First-principles data

gaseous CuMe2⁺, singlet, rearranged, cation of: dimethylcopper by ωB97X-D3(BJ) => shortest Cu-C distance 2.281 Å
gaseous CuCp(SMe2) by PBE0-D3(BJ) => shortest Cu-C distance (centre to ligand) 2.161 Å, longest Cu-C distance (centre to ligand) 2.238 Å, Cu-S distance (centre to ligand) 2.123 Å, intrinsic atomic orbital charge on the central Cu 0.71 e, Bader charge on the central Cu 0.45 e
gaseous CuCp(CNMe)⁻, doublet, anion of: (cyclopentadienyl)(methyl isocyanide)copper by ωB97X-D3(BJ) (remark: the ion is at best metastable) => shortest Cu-C distance (center to ligand) 1.868 Å, longest Cu-C distance (center to ligand) 2.873 Å, C-Cu-Cp angle 155 degrees
gaseous CuCp(NH3)⁻, doublet, anion of: ammine(cyclopentadienyl)copper by ωB97X-D3(BJ) (remark: more diffuse functions might bind the anion more) => shortest Cu-C distance (center to ligand) 2.124 Å, longest Cu-C distance (center to ligand) 2.644 Å, Cu-N distance 1.960 Å, Cp-Cu-N angle 157 degrees
gaseous CuCp(NMe3)⁺, doublet, cation of: (cyclopentadienyl)(trimethylamine)copper by ωB97X-D3(BJ) => shortest Cu-C distance (center to ligand) 2.091 Å, longest Cu-C distance (center to ligand) 2.902 Å, Cu-N distance 1.962 Å, Cp-Cu-N angle 149 degrees